Q: What does rev-vdW-DF2 give for a (110)-oriented cubic AlInScY surface (space group F-43m) (5.0 Å thick) (remark: doubtful: it includes the strain energy of another functional's geometry)?
A: The surface formation energy is 1.16 J m-2.

Q: What does r2SCAN give for the (110) surface of AuBi (space group Fm-3m) (10.3 Å film)?
A: The surface formation energy is 0.62 J m-2.

Q: What does PET-OMAD-S (machine-learned potential) give for the (010) surface of SrAu2AgGe (space group Imm2) (9.0 Å film)?
A: The surface formation energy is 0.76 J m-2.

Task: estimate the MACE-MPA-0 (machine-learned potential) result for a (100)-oriented monoclinic Au5Pd7 surface (space group C2/m) (19.2 Å thick).
Answer: surface formation energy 1.20 J m-2

Task: estimate the MACE-MPA-0 (machine-learned potential) result for a (11-20)-oriented trigonal Zn2TlRbSb2 surface (space group P-3m1) (6.8 Å thick).
Answer: surface formation energy 0.36 J m-2

Task: estimate the r2SCAN result for a (110)-oriented tetragonal Ru2Ti3 surface (space group P4/mmm) (6.5 Å thick).
Answer: surface formation energy 2.53 J m-2

Task: estimate the r2SCAN+SOC result for a (110)-oriented tetragonal Cu3Ag2 surface (space group P4/mmm) (7.9 Å thick) (remark: doubtful: it includes the strain energy of another functional's geometry).
Answer: surface formation energy 1.31 J m-2

Task: estimate the r2SCAN+D3(BJ) result for a (100)-oriented tetragonal GaAu2LaSi surface (space group P4/nmm) (4.3 Å thick).
Answer: surface formation energy 1.40 J m-2